First-principles data

compound; symmetry; system; theory; remark; Marcus capture barrier (electron capture at charge 0) [eV]; classical capture barrier from the configuration-coordinate curves (hole capture at charge -1) [eV]; Marcus capture barrier (hole capture at charge -1) [eV]
quartz (SiO2); P3221; (O_i–Zr_Si) defect complex, total spin moment of 0 μB in the 0 charge state and 1 μB in the -1 charge state; HISS; "a lower electronic state was found; the carrier changes its orbital on the way; one vibration describes it poorly; such barriers missed their lab check, and real ones can be far lower"; 0.00; 0.30; 0.00